Task: estimate the r²SCAN result for a small hole polaron in ilmenite-type CuVO3 (R-3) (remark: no self-trapped carrier was found).
Answer: trapping energy 0.00 eV

Q: What does r2SCAN+rVV10 give for a self-trapped hole in SrCa2P2 (P-3m1) (remark: no self-trapped carrier was found)?
A: The trapping energy is 0.00 eV.

Q: What does r²SCAN give for an electron trapped by its own lattice distortion in beta-GaN (remark: no self-trapped carrier was found)?
A: The trapping energy is 0.00 eV.

Q: What does r²SCAN give for an electron trapped by its own lattice distortion in KB21H18 (C2) (remark: the carrier may be free)?
A: The trapping energy is 0.60 eV, the level below conduction band is 1.25 eV and the distortion energy is 0.65 eV.

Q: What does r2SCAN+rVV10 give for an electron trapped by its own lattice distortion in C8H7KO2S (P2_1/c)?
A: The trapping energy is 0.57 eV, the level below conduction band is 1.45 eV, the distortion energy is 0.88 eV and the hopping barrier is 0.18 eV.

Q: What does r2SCAN+rVV10 give for a self-trapped hole in K2AuP (Cmcm) (remark: no self-trapped carrier was found)?
A: The trapping energy is 0.00 eV.

Q: What does r2SCAN+rVV10 give for an electron trapped by its own lattice distortion in chalcopyrite MgSnAs2 (remark: no self-trapped carrier was found)?
A: The trapping energy is 0.00 eV.

Task: estimate the r2SCAN+rVV10 result for a small hole polaron in Ra2SrSe3 (P-3m1).
Answer: trapping energy 0.05 eV, level above valence band 0.50 eV and distortion energy 0.45 eV